Crystal & Case & Method & Remark & Result \\
\hline
dissociation of adsorbed Al(CH3CH(CH3)O)I into adsorbed AlI and CH3CH(CH3)O on Al-terminated Al3Ti(110) & - & optB88-vdW//rev-vdW-DF2 & the same calculation in rev-vdW-DF2 missed its lab check; the saddle has no imaginary mode on a rigid slab & energy barrier for the surface reaction from the adsorbed initial state 0.79 eV \\
reaction (EtCp)* → cyclo[C(CHCH3)CHCHCHCH]* + H* on Al/Ni-terminated NiAl(110) & - & RPBE//rev-vdW-DF2 & - & energy barrier for the surface reaction from the adsorbed initial state 0.95 eV \\
COOH* dissociation to CO* + OH* on TaSi2(10-12)-Si & - & optB88-vdW//rev-vdW-DF2 & the same calculation in rev-vdW-DF2 missed its lab check; the surface itself rearranges & energy barrier for the surface reaction from the adsorbed initial state 0.84 eV \\
TiSi(210) surface reaction SiH2CH3* → SiHCH3* + H* (Si-terminated slab, cell edges b < c < a) & - & optB88-vdW//rev-vdW-DF2 & the same calculation in rev-vdW-DF2 missed its lab check & energy barrier for the surface reaction from the adsorbed initial state 0.29 eV \\
the reaction Mo(NH2)F6* → Mo(NH2)F5* + F* on Mo/N-terminated β-Mo2N(001) & - & r2SCAN+rVV10//rev-vdW-DF2 & the same calculation in rev-vdW-DF2 missed its lab check; may include the slab's own magnetism; the program warned about an electronic state & energy barrier for the surface reaction from the adsorbed initial state 0.15 eV \\
the reaction CH3CHCHCCH* → CH3CCHCCH* + H* on Al/Ir-terminated IrAl(110) & - & optB88-vdW//rev-vdW-DF2 & the same calculation in rev-vdW-DF2 missed its lab check & energy barrier for the surface reaction from the adsorbed initial state 0.80 eV; TS energy vs. gas-phase reactant -1.81 eV \\
the reaction cyclo[CH(SiCl2)CHCHCHCH]* → (Cp)* + SiCl2* on Ni/Si-terminated NiSi(010) (axes b < a < c) & - & r2SCAN+rVV10//rev-vdW-DF2 & the same calculation in rev-vdW-DF2 missed its lab check & energy barrier for the surface reaction from the adsorbed initial state 1.01 eV \\
reaction Al(dmap)(CH3)* → Al(dmap)* + CH3* on Cu(111) & dmap: 1-dimethylamino-2-propoxide & rev-vdW-DF2 & this method missed its lab check & energy barrier for the surface reaction from the adsorbed initial state 0.72 eV \\